With DFT-HSE06, we obtain for InBSb2 [P-4m2] (-2% uniaxial strain along [100]) a DOS near EF (about ±0.2 eV) of 0.036 states/eV per atom, a strain energy of 3.310 meV per atom and an axial stress under uniaxial loading (tensile positive) of -2.057 GPa. With DFT-HSE06, we obtain for TiGaB [P-6m2, #187] a DOS near EF (about ±0.2 eV) of 0.104 states/eV per atom, a VRH shear modulus G of 104.6 GPa, an isotropic Young's modulus in the Voigt–Reuss–Hill (VRH) scheme of 260.8 GPa, an elastic stiffness c11 of 331.6 GPa, an elastic stiffness c12 of 174.7 GPa and an elastic stiffness c13 of 74.43 GPa.